Q: What does r2SCAN give for the (010) facet of WSrO4 [P2/c, No. 13] (film thickness 11.6 Å)?
A: The computed band gap is 4.31 eV.

Q: What does HSE12s+SOC give for the (100) surface of SrPt2InSb [P21/m] (9.4 Å film)?
A: The computed band gap is 0.00 eV.

Q: What does PBEsol give for the (101) surface of Sr2SbBr [I41/amd] (5.8 Å film)?
A: The computed band gap is 1.25 eV.

Task: estimate the HSE06 result for the (100) facet of CoZrSi [P4/nmm, No. 129] (film thickness 5.6 Å).
Answer: computed band gap 0.00 eV

Q: What does HSE06 give for the (110) facet of Au2La3Si4 [C2/m, No. 12] (film thickness 7.9 Å)?
A: The computed band gap is 0.00 eV.

Q: What does HISS give for the (100) facet of TaBa2As3 [Cmcm, No. 63] (film thickness 19.2 Å)?
A: The computed band gap is 0.00 eV.

Task: estimate the HSE06 result for the (10-11) surface of alpha-B [R-3m] (8.0 Å film).
Answer: computed band gap 0.00 eV
As measured, bulk B (phase not stated) has a band gap of 1.5 eV (300 K).

Q: What does HSE06 give for Ga4Ag5 [I4/mmm, No. 139]?
A: The computed band gap is 0.00 eV.

Q: What does HISS give for the (100) facet of NiCaGe [P4/nmm, No. 129] (film thickness 12.4 Å)?
A: The computed band gap is 0.00 eV.

Q: What does HSE06 give for the (110) facet of GaMn2W [Fm-3m, No. 225] (film thickness 6.2 Å)?
A: The computed band gap is 0.00 eV.

Task: estimate the HSE06 result for the (110) facet of Zn2SrCs2S4 [C2/m, No. 12] (film thickness 11.8 Å).
Answer: computed band gap 3.49 eV

Task: estimate the HSEsol+SOC result for the (0001) surface of In2Se [P63/mmc] (22.5 Å film).
Answer: computed band gap 0.00 eV